Computed values

Within hybrid DFT (HSE06), Mn on Ta's site in Ta3N5 (space group Cmcm) (on the 8f site with 6 N neighbours at a mean 2.09 Å) (remark: a lower state may be missing; this method missed its lab check on levels) is found to have a photoluminescence linewidth at 300 K for recombination of a valence-band hole with the defect in charge state -2 of 0.52 eV.
Re on Sn's site in Zn2SnO4 (space group P4122) was studied in hybrid DFT (HSE06), where its photoluminescence linewidth at 300 K for recombination of a valence-band hole with the defect in charge state +1 equals 0.63 eV.
The point defect Fe_{Ti} in tetragonal perovskite barium metatitanate was studied in DD-RSH-CAM (remark: the perfect host is probably unstable at 0 K; a charge may not be stable; this method missed its lab check on levels), where its PL FWHM (300 K, electron capture, initial charge 0) equals 0.66 eV.
Within DD-RSH-CAM, the point defect Nb_{Al} in ordered In0.125Al0.875N (space group Cm) (ordered alloy, Wyckoff position 4b, coordinated by 4 N at an average distance of 1.90 Å) is found to have a photoluminescence linewidth at 300 K for recombination of a valence-band hole with the defect in charge state +1 of 0.65 eV.